DFT results

| Crystal | System | Theory | Remark | Number of contacts per unit area between film Zr and electrode Ru atoms [per nm²] | Minimum Zr(film)–Ru(electrode) interatomic distance d_min [angstrom] | Average Zr–Ru contact length (Zr in the film, Ru in the electrode) [angstrom] | Number of contacts per unit area between film Hf and electrode Ru atoms [per nm²] | Minimum Hf(film)–Ru(electrode) interatomic distance d_min [angstrom] | Average Hf–Ru contact length (Hf in the film, Ru in the electrode) [angstrom] |
|---|---|---|---|---|---|---|---|---|---|
| polar Pca2_1 Hf0.5Zr0.5O2(001) slab between two RuAl(110) electrodes held at the same potential | 4 cation planes thick, ordered alloy, CsCl-type RuAl strained to fit the film, abrupt single-domain model, polarization counted from cubic fluorite, at the interface that the polarization points toward | r2SCAN+rVV10 | not checked against measurements; the film reconstructed here | 7.6 | 2.49 | 3.02 | 7.6 | 2.59 | 3.11 |